monoclinic silver zinc indium selenide (AgZnInSe₃) in #8, (010) surface, 8.3 Å thick; r2SCAN meta-GGA; CBM depth below vacuum: 4.21 eV
Hf5S8Se2, neutral Se-on-S antisite (site 2 of 4) in a sheet, 30-atom cell; HSE06 hybrid DFT; CBM depth below vacuum: 4.87 eV